Computed values

Compound  Space group  Case  Method  Result
InBi  Pmmn, orthorhombic  -3% biaxial strain parallel to (001), zero out-of-plane strain  r2SCAN+D4  electronic density of states at the Fermi level N(E$_{F}$) 0.382 states/eV per atom
ordered FeSe$_{0.75}$Te$_{0.25}$  Pmm2, orthorhombic  +2% biaxial strain parallel to (001), zero out-of-plane strain  DFT (PBEsol)  electronic density of states at the Fermi level N(E$_{F}$) 1.126 states/eV per atom; maximum atom-resolved spin moment 2.160 μ_B; average in-plane normal stress (+ tensile, − compressive) 3.317 GPa